Calculated properties

Q: What does transition-state theory on optB88-vdW//r2SCAN+rVV10 (no better than guessing on published processes) give for the initial uptake of tricarbonyl(trimethylenemethane)ruthenium after the inhibitor thiophene (100 Pa; a layer with a one-molecule gap in each cell wherever it stays) on bare TiN(100) versus amorphous Si3N4 with 4.3 NH2 and 4.3 NH per nm² (precursor at 10 Pa) (remark: r2SCAN+rVV10 missed its lab check on sticking probabilities; first steps on ideal surfaces, not a film's selectivity; one patch of a glass that a learned potential made; the limits are for a further step that takes 1 s or no time; the slab has a lower form; this approach missed its lab check on selectivity)?
A: The lower-bound estimate of the decadic logarithm of the uptake-rate ratio of TiN(100) to Si3N4 at 150 °C is 5.0, the lower-bound estimate of the decadic logarithm of the uptake-rate ratio of TiN(100) to Si3N4 at 250 °C is 1.6, the lower-bound estimate of the decadic logarithm of the uptake-rate ratio of TiN(100) to Si3N4 at 350 °C is -0.8, the log10(r_TiN(100)/r_Si3N4) upper bound (150 °C) is 11.7, the log10(r_TiN(100)/r_Si3N4) upper bound (250 °C) is 11.2 and the log10(r_TiN(100)/r_Si3N4) upper bound (350 °C) is 9.0.